| compound | symmetry | case | functional | density of states within about 0.4 eV of the Fermi level [states/eV per atom] | spin polarisation near the Fermi level [%] | net spin moment of the cell [μB] | largest spin moment on one atom [μB] |
|---|---|---|---|---|---|---|---|
| Co2CuAl2 | I4/mmm | neutral Cu vacancy, 25-atom cell | TM | 0.685 | -48.46 | 12.35 | 1.335 |